DFT results

Q: What does HSE06+D3 give for AuSeO3 in P-1?
A: The computed minimum vertical gap between the valence and conduction bands is 2.71 eV, the computed SOC-corrected band gap is 2.37 eV, the calculated density is 6.92 g/cm3 and the ΔE vs. competing phases is 50 meV atom⁻¹.

Task: estimate the r²SCAN+rVV10 result for Ba3Sc4O9 in R-3m.
Answer: shear modulus of elasticity 70 GPa and Young modulus 179 GPa

Task: estimate the DFT-HSE06 result for SrSn4O9 in P321.
Answer: volume per atom 16 Å³/atom

Q: What does r²SCANh give for Na3AgSn2O6 in C2/m?
A: The total (electronic + ionic) dielectric constant is 12.

Task: estimate the r²SCAN+rVV10 result for Co(SO4)F in P-1.
Answer: volume per atom 12 Å³/atom

Task: estimate the DFT-r2SCAN result for La3In2Ga3O12(100) in Ia-3d (remark: may be polar).
Answer: surface energy γ 1.5 J m-2

Task: estimate the Boltzmann equation in r²SCAN+rVV10, with Ga's mass set to 114.8 result for Ca2Ga2SeS4 in P-3m1 (temperature: 300, mass of: Ga, mass: 114.8).
Answer: average lattice thermal conductivity at room temperature (BTE, r2SCAN) with the atomic mass of one element changed 7.14 W/(m·K), largest principal value of the r2SCAN BTE lattice thermal conductivity tensor at room temperature with the mass of one element artificially altered 9.97 W/(m·K), κ_lat along the lowest-conductivity axis (T = 300 K, BTE, r²SCAN, mass of one atomic species changed) 1.48 W/(m·K), κ_L,max/κ_L,min at room temperature (r²SCAN, BTE, mass of one element modified) 6.73, direction-averaged κ_L at room temperature without isotope scattering (r2SCAN phonon BTE, modified atomic mass for one element) 7.32 W/(m·K) and mean fractional linewidth ⟨Γ/ω⟩ at room temperature from the phonon BTE (r2SCAN, one element assigned a different mass) 1.39 %

Task: estimate the phonons alone in r²SCAN, at 300 K result for NaPd3Si2 in Imm2.
Answer: mean free path of conduction electrons at room temperature with the r2SCAN meta-GGA 11.0 nm